Within r2SCAN+rVV10, Cu2HgGeS4(001)/MgAl2O4(100) is found to have a shortest nearest-neighbour distance across the interface of 1.83 angstrom. YbHg(110)/La2Zr2O7(110) was studied in r2SCAN+rVV10, where its shortest nearest-neighbour distance across the interface equals 2.21 angstrom and its dipole potential step across the interface equals 0.99 eV.